{"compound": "[Sc(C6H6O7)(H2O)4]⁺ cation in water", "system": "distorted pentagonal bipyramidal, singlet, ligand bound by 1 alcohol OH and 2 carboxyl O, protonated at carboxyl O and coordinated alcohol O; ligand, in any protonation state: citrate", "method": "ωB97M-V/SMD//B3LYP-D4 with no outer waters", "minimum Wiberg bond order between Sc and a carboxyl O of the ligand": 0.43, "largest Wiberg bond index between Sc and a carboxyl O of the ligand": 0.54, "WBI(Sc–OH), ligand alcohol": 0.29, "lowest Sc–OH2 Wiberg bond index": 0.32, "greatest Sc–O_w Wiberg index among the water ligands": 0.34}